First-principles data

formula, symmetry, system, theory, remark, result
MgCdCr₄Se₈, #216, -, LDA (VWN), -, largest local magnetic moment (spin contribution) 2.829 μB
PtNiAl3, -, "(11-20) film, about 8 Å thick, with Co for the outermost Al", GGA-PBE, doubtful, density of states within about 0.2 eV of the Fermi energy 0.836 states/eV per atom
NbWSi₄, #65, -, r²SCAN, -, density of states within about 0.4 eV of the Fermi energy 0.255 states/eV per atom
In₆P₃SbAs₂, #157, -, GGA-PBEsol, -, computed band-gap energy 0.00 eV
Na6MnCl8, Fm-3m, "neutral Cl vacancy (5-fold site), 30-atom cell", GGA-PBE, -, net spin magnetisation per cell 9 μB; largest local magnetic moment (spin contribution) 4.588 μB
tetragonal LaVO₄, #141, "tin atom occupying a vanadium lattice site, 1 in 6", r²SCAN+rVV10, -, largest local magnetic moment (spin contribution) 0.117 μB
CsScBrCl₂, #123, -, PET-MAD-S 1.6 (machine-learned potential), -, formation energy -2.14 eV per atom
Zr2N, P42/mnm, -, GGA-PBEsol, -, cell volume per atom 15.7 Å3/atom